La3Fe2N3P2 (I4/mmm) by HSE06 -> density of states within about 0.2 eV of the Fermi energy 0.240 states/eV per atom
Ir4Ni (I4/m) by r2SCAN -> density of states within about 0.4 eV of the Fermi energy 1.147 states/eV per atom